Computed values

r2SCAN predicts that monoclinic ordered KMgAs0.5P0.5 in #11 (2 + 2 superlattice) has a mean lattice thermal conductivity at 300 K of 3.617 W/(m K) and a mean lattice thermal conductivity at 300 K with a single isotope of each element of 3.657 W/(m K).